- Cs₃KAu₂P₂ (Pm, no. 6): GGA-PBEsol bulk modulus 20 GPa